First-principles data

Task: estimate the r2SCAN meta-GGA result for a 2D slab of orthorhombic tungsten molybdenum telluride WMoTe₄ (space group Pmn2₁) (2 layers thick).
Answer: density of states within about 0.2 eV of the Fermi energy 0.179 states/eV per atom

Task: estimate the DFT (PBE) result for a (100)-oriented monoclinic Mn₂SiGe surface (space group P2₁) (4.6 Å thick film).
Answer: density of states within about 0.2 eV of the Fermi energy 0.661 states/eV per atom, spin polarisation near the Fermi level -10.81 % and maximum local spin moment 2.765 μ_B

Q: What does DFT (PBEsol) give for the (100) surface of Ti3CN2 (space group C2/m) (13.5 Å film)?
A: The density of states within about 0.2 eV of the Fermi energy is 0.339 states/eV per atom.

Task: estimate the DFT (PBEsol) result for the (100) surface plane of tetragonal PtPb₄ intermetallic (space group P4/nbm) (13.4 Å thick film).
Answer: density of states within about 0.2 eV of the Fermi energy 0.550 states/eV per atom

Task: estimate the DFT (PBE) result for CrB-type nickel monoboride.
Answer: density of states within about 0.2 eV of the Fermi energy 0.286 states/eV per atom and mean Fermi speed 4.774 10⁵ m/s

Q: What does rev-vdW-DF2 give for a 2D slab of orthorhombic Cr₂SbBr₂I (space group Pmm2) (2 layers thick) (remark: doubtful)?
A: The density of states within about 0.2 eV of the Fermi energy is 0.581 states/eV per atom.

Task: estimate the r2SCAN meta-GGA result for a (001)-oriented slab of Ti₂Zn intermetallic (about 11 Å thick, with hafnium in place of the outermost titanium).
Answer: density of states within about 0.2 eV of the Fermi energy 0.665 states/eV per atom, spin polarisation near the Fermi level 20.21 % and maximum local spin moment 0.175 μ_B

Q: What does r2SCAN meta-GGA give for CdCoO2 (space group R-3m)?
A: The density of states within about 0.2 eV of the Fermi energy is 1.038 states/eV per atom, the mean Fermi speed is 0.638 10⁵ m/s, the spin polarisation near the Fermi level is -98.97 % and the maximum local spin moment is 2.591 μ_B.

Q: What does PBE+D3(BJ) give for a 2D slab of rhombohedral Sc₂SeTe₂ (space group R3̄m) (2 layers thick)?
A: The density of states within about 0.2 eV of the Fermi energy is 0.108 states/eV per atom.

Task: estimate the DFT (PBEsol) result for MnFe3 (space group P-6m2).
Answer: density of states within about 0.2 eV of the Fermi energy 1.195 states/eV per atom and mean Fermi speed 3.180 10⁵ m/s

Q: What does DFT (PBEsol) give for the (100) surface plane of tetragonal Sc₂Ni₂Sn intermetallic (space group P4/mbm) (7.0 Å thick film)?
A: The density of states within about 0.2 eV of the Fermi energy is 0.715 states/eV per atom.

Task: estimate the DFT-LDA result for HfZrSe2Te2 (space group Pm).
Answer: density of states within about 0.2 eV of the Fermi energy 0.220 states/eV per atom

Task: estimate the DFT (PBE) result for the (110) surface plane of cubic vanadium nitride (VN) (space group F4̄3m) (10.8 Å thick film).
Answer: density of states within about 0.2 eV of the Fermi energy 0.837 states/eV per atom

Q: What does DFT-LDA give for a (010)-oriented orthorhombic hafnium titanium germanide HfTiGe₂ surface (space group Amm2) (7.6 Å thick film)?
A: The density of states within about 0.2 eV of the Fermi energy is 0.770 states/eV per atom.

Task: estimate the DFT (PBEsol) result for a (100) film of Li2AgCd (about 11 Å thick ({110} on the underlying cubic axes)) (remark: doubtful).
Answer: density of states within about 0.2 eV of the Fermi energy 0.397 states/eV per atom

Task: estimate the DFT (PBEsol) result for the (11-20) surface of ZrTi2C (space group P63/mmc) (4.5 Å film).
Answer: density of states within about 0.2 eV of the Fermi energy 1.121 states/eV per atom

Q: What does rVV10 give for a (110)-oriented B1 lanthanum monotelluride surface (13.6 Å thick film) (remark: doubtful)?
A: The density of states within about 0.2 eV of the Fermi energy is 0.741 states/eV per atom.

Q: What does r2SCAN meta-GGA give for the (100) surface plane of orthorhombic WMo₂ intermetallic (space group Fmmm) (4.7 Å thick film)?
A: The density of states within about 0.2 eV of the Fermi energy is 1.340 states/eV per atom.

Task: estimate the LDA (VWN) result for hexagonal Ti₂Ga intermetallic (space group P6₃/mmc).
Answer: density of states within about 0.2 eV of the Fermi energy 1.202 states/eV per atom

Task: estimate the DFT (PBE) result for a (010)-oriented slab of hafnium zirconium silicide HfZrSi₂ (approximately 11 Å thick, indexed in the ordered unit cell, with Nb on the outermost Zr sites).
Answer: density of states within about 0.2 eV of the Fermi energy 0.671 states/eV per atom

Q: What does DFT (PBEsol) give for the (110) surface plane of orthorhombic PtCuAl₄ intermetallic (space group Cmme) (8.9 Å thick film)?
A: The density of states within about 0.2 eV of the Fermi energy is 0.415 states/eV per atom.

Q: What does DFT (PBE) give for cubic aluminum (Al) (space group Fm3̄m)?
A: The density of states within about 0.2 eV of the Fermi energy is 0.392 states/eV per atom and the mean Fermi speed is 14.95 10⁵ m/s.

Q: What does DFT (PBE) give for the (100) surface plane of tetragonal CaLi₂ intermetallic (space group I4/mmm) (17.1 Å thick film)?
A: The density of states within about 0.2 eV of the Fermi energy is 0.821 states/eV per atom.

Q: What does DFT (PBE) give for a (0001) film of Cu3Sn (about 9 Å thick, with Ga for the outermost Sn) (remark: doubtful)?
A: The density of states within about 0.2 eV of the Fermi energy is 0.457 states/eV per atom.